crystal & system & theory & remark & thermochemical threshold energy at 0 K [eV] \\
\hline
gas-phase dissociative ionization e⁻ + CoMe(CO)2 → CoMe(CO) + CO⁺ + 2 e⁻ & - & B2GP-PLYP-D3(BJ)//ωB97X-D3(BJ) & not checked against measurements & 14.77 \\
gas-phase dissociative ionization e⁻ + HfCl(OMe)3 → HfCl(OMe)2⁺ + OCH3 + 2 e⁻ & - & r2SCAN-D4//ωB97X-D3(BJ) & not checked against measurements & 11.47 \\
gas-phase dissociative ionization e⁻ + AsH(iPr) → As(iPr)⁺ + H + 2 e⁻ & - & r2SCAN-D4//ωB97X-D3(BJ) & not checked against measurements & 10.80 \\
gas-phase dissociative ionization e⁻ + RuCp(SiH3)(CO) → RuCp(CO)⁺ + SiH3 + 2 e⁻ & - & B2GP-PLYP-D3(BJ)//ωB97X-D3(BJ) & not checked against measurements & 10.20 \\
the gas-phase dissociative electron attachment e⁻ + IBr → I⁻ + Br & - & CCSD(T)//ωB97X-D3(BJ) & not checked against measurements & -1.26 \\
gas-phase dissociative ionization e⁻ + InMe(OH)2 → In(OH)2 + CH3⁺ + 2 e⁻ & - & r2SCAN-D4//ωB97X-D3(BJ) & not checked against measurements & 12.49 \\
the gas-phase dissociative electron attachment e⁻ + ZnEtBr → ZnBr + C2H5⁻ & - & B2GP-PLYP-D3(BJ)//ωB97X-D3(BJ) & not checked against measurements & 3.17 \\
gas-phase dissociative ionization e⁻ + AlMe(AsH3) → AlMe + AsH3⁺ + 2 e⁻ & - & ωB97M-V//ωB97X-D3(BJ) & not checked against measurements & 9.78 \\
gas-phase dissociative electron attachment e⁻ + TiMeF2 → TiMeF + F⁻ & - & CCSD(T)//ωB97X-D3(BJ) & not checked against measurements & 3.26 \\
electron-impact cracking of SnH$_{3}$(SiH$_{3}$) gas to SnH$_{3}$⁺ + SiH$_{3}$ + 2e⁻ & - & r2SCAN-D4//ωB97X-D3(BJ) & not checked against measurements & 10.39 \\
gas-phase dissociative electron attachment e⁻ + SiH2(NHMe2) → SiH(NHMe2)⁻ (as loosely held pieces) + H & - & ωB97M-V//ωB97X-D3(BJ) & not checked against measurements & 3.25 \\
gas-phase dissociative ionization e⁻ + WOCl4(PMe3) → WCl4(PMe3) + O⁺ + 2 e⁻ & - & B2GP-PLYP-D3(BJ)//ωB97X-D3(BJ) & not checked against measurements & 19.53 \\
the gas-phase dissociative ionization e⁻ + Zn(GeH3)Cl → Zn(GeH3)⁺ + Cl + 2 e⁻ & - & CCSD(T)//ωB97X-D3(BJ) & not checked against measurements & 11.44 \\
electron-impact fragmentation of SiF$_{3}$I gas into the cation SiF$_{3}$⁺ and the atomic anion I⁻ & - & ωB97M-V//ωB97X-D3(BJ) & not checked against measurements & 9.46 \\
dissociative ionization of gas-phase SnH$_{3}$F by electron impact to give SnH$_{3}$⁺ + F + 2e⁻ & - & PBE0-D3(BJ)//ωB97X-D3(BJ) & not checked against measurements & 12.50 \\
the gas-phase dissociative electron attachment e⁻ + Sb(SiH3) → Sb⁻ + SiH3 & - & PBE0-D3(BJ)//ωB97X-D3(BJ) & not checked against measurements & 1.18 \\
the gas-phase dissociative ionization e⁻ + WHCl2 → WHCl⁺ + Cl + 2 e⁻ & - & PBE0-D3(BJ)//ωB97X-D3(BJ) & not checked against measurements & 12.70 \\
dissociative electron attachment to gas-phase NiI yielding I⁻ and Ni & - & ωB97M-V//ωB97X-D3(BJ) & not checked against measurements & 0.03 \\
gas-phase dissociative ionization e⁻ + ZnMe(OEt) → ZnMe⁺ + OEt + 2 e⁻ & - & PBE0-D3(BJ)//ωB97X-D3(BJ) & not checked against measurements; a structure keeps a stray imaginary mode & 10.80 \\
gas-phase dissociative electron attachment e⁻ + MoMe6 → MoMe5 + CH3⁻ & - & PBE0-D3(BJ)//ωB97X-D3(BJ) & not checked against measurements & 0.91 \\
gas-phase dissociative ionization e⁻ + Si(nBu)Cl2 → Si(nBu)Cl + Cl⁺ + 2 e⁻ & - & r2SCAN-D4//ωB97X-D3(BJ) & not checked against measurements & 16.69 \\
gas-phase electron-impact dissociative ionization CH$_{2}$CHO + e⁻ → CHCHO⁺ (rearranged) + H + 2e⁻ & parent molecule: vinoxy radical & PBE0-D3(BJ)//ωB97X-D3(BJ) & not checked against measurements & 11.08 \\
gas-phase ion-pair formation e⁻ + Si(CH2Ph)(OMe)3 → Si(CH2Ph)(OMe)2⁺ + OCH3⁻ + e⁻ & - & PBE0-D3(BJ)//ωB97X-D3(BJ) & not checked against measurements & 9.43 \\
electron-impact fragmentation of HCO gas into the cation CH⁺ and the atomic anion O⁻ & - & PBE0-D3(BJ)//ωB97X-D3(BJ) & not checked against measurements & 18.00 \\